Simulation summary

Q: What does r²SCAN give for As1 F5 O1 Rb2 (I4mm)?
A: The electron effective mass is 0.83 m_e.

Task: estimate the optPBE-vdW result for a Be_Mg center in Bi2 Cd1 Li2 Mg1 (P-4m2) (1 out of 4) (remark: doubtful: it includes the strain energy of another functional's geometry).
Answer: substitution energy 1.6 eV

Q: What does SOGGA give for an In_Zn center in Mn1 Ni6 Zn1 (P4/mmm) (1 out of 4)?
A: The density of states within about 0.4 eV of the Fermi level is 1.180 states/eV per atom, the spin polarisation near the Fermi level is -4.49 %, the net spin moment of the cell is 21.28 μB and the largest spin moment on one atom is 3.059 μB.

Task: estimate the HSE06 result for the (001) surface of Zr2InN (Cmcm) (6.9 Å film).
Answer: calculated band gap 0.0 eV